1. amorphous SiO2 with 1.4 free OH groups per square nanometre, ligand transfer O* + POCl3 → O-POCl2* + Cl*, which hands Cl to a top Si atom (originally bonded to 4 O), simulation cell with a 1.45 nm² cross-section parallel to the surface: ωB97M-V//r2SCAN+rVV10 (remark: not checked against measurements; a lower path may exist; one patch of a glass that a learned potential made; the site is in a strained three-membered ring; the surface is metastable, as it has a lower form) activation barrier (from the adsorbed state) 2.42 eV, transition-state energy (relative to the separated reactants) 1.52 eV, reverse barrier 3.61 eV, overall barrier (largest rise from any state to a later one) 2.42 eV